compound  space group  method  min. optical phonon freq. at Γ (imag. as negative) [cm^-1]
SnSbAsO6  P312, no. 149  GGA-PBEsol  73.62
Ru3Cu2Al5  P2/m, no. 10  MACE-MPA-0 (machine-learned potential)  105.7
InGaTe2  R3m, no. 160  HSE06+D3(BJ)  22.62
NaZrAsO5  C2/c, no. 15  HSE  54.04